NbMo2N3 (P-3m1, no. 164) by PET-MAD-S 1.6 (machine-learned potential) → formation energy -0.73 eV/atom
zinc-blende AlAs (F-43m), -3% biaxial strain in the (001) plane by PET-OMat-S (machine-learned potential) → lowest optical phonon at the zone centre (negative if imaginary) 357.4 cm⁻¹
MgCdTe2 (P3m1, no. 156), [11-20] axis strained uniaxially by -3% by DFT-LDA → mean transverse strain 1.013 %
AlFe2Si (Fm-3m, no. 225) by DFT-LDA → volume 10.4 Å³/atom
HfZrGe2O8 (P-4m2, no. 115) by MACE-MPA-0 (machine-learned potential) → lowest optical phonon at the zone centre (negative if imaginary) -83.73 cm⁻¹
Li3Al (I4/mmm, no. 139) by SevenNet-l3i5 (machine-learned potential) → formation energy -0.09 eV/atom
rock-salt LaSb by DFT (PBEsol) → Poisson's ratio (Hill average) 0.270, longitudinal speed of sound in a polycrystal 3.951 km/s, transverse speed of sound in a polycrystal 2.220 km/s, elastic Debye temperature 226.4 K [experiment: Debye temperature 190 K (NaCl type, single crystal)]
TaNbP2 (Imm2, no. 44) by DFT (PBE) → volume 15.9 Å³/atom
Hf4NbN5 (I4/mmm, no. 139) by PET-MAD-S 1.6 (machine-learned potential) → volume 11.5 Å³/atom
CuAuO2 (R-3m) by DFT (PBE) → density 8.250 g/cm³, mean distance to the nearest neighbour 1.917 Å, lattice constant a 3.530 Å, lattice constant c 16.36 Å, mean distance from the Au site to its 6 nearest neighbours 2.235 Å
WVTe4, sheet, on the lattice of WMoTe4 by r2SCAN meta-GGA → density of states within about 0.2 eV of the Fermi level 0.603 states/eV per atom
AuSbCl2I2 (P3m1, no. 156), pressurized to 3 GPa by r²SCAN+rVV10 → density of states within about 0.2 eV of the Fermi level 0.466 states/eV per atom
AlSb, ultrathin sheet, uniaxially strained in-plane by -1.5%, normal to a shortest lattice vector by DFT (PBEsol) → density of states within about 0.2 eV of the Fermi level 0.481 states/eV per atom, uniaxial stress, positive in tension 0.391 N/m
Mo4SSe7 (P3m1) by PET-OMat-S+D3(BJ) (machine-learned potential) → volume 19.5 Å³/atom
orthorhombic BaI2 (Pnma) by PBE+D4 (remark: doubtful: it includes the strain energy of another functional's geometry) → energy relative to the P-62m structure -1.85 meV/atom
Ag3Cu3Sn2 (Pmm2, no. 25), (001) biaxial strain, ε = -2% by MACE-MPA-0 (machine-learned potential) → energy relative to the unstrained cell 3.555 meV/atom, mean in-plane stress, positive in tension -1.627 GPa